Calculated properties

We ran r2SCAN on Mg5 Sr1 [P6/mmm] and found that its formation enthalpy is -0.05 eV atom⁻¹.

We ran r2SCAN on La2 Ru1 Zn1 [P21/m] and found that its mean La Bader volume is 25.2 Å³, its mean Ru Bader volume is 27.3 Å³ and its mean Zn Bader volume is 23.8 Å³.

When In3SeF7 [P3m1] is calculated with r²SCAN+rVV10, the bulk-to-shear modulus ratio is 2.16, the P-wave velocity V_P is 2.67 km s⁻¹, the transverse sound velocity is 1.43 km s⁻¹, the mean sound speed is 1.60 km s⁻¹, the Debye temperature is 173 K and the minimal lattice thermal conductivity (k_min) is 0.41 W/mK.

We ran r2SCAN on SrGa2Al3 [C2/m] and found that its absorption cross section per particle volume (C_abs/V) for a small sphere immersed in water, 400 to 700 nm is 9.2 μm²/μm³ and its absorption cross section per particle volume (C_abs/V) for a small sphere immersed in water, 700 to 1350 nm is 3.3 μm²/μm³.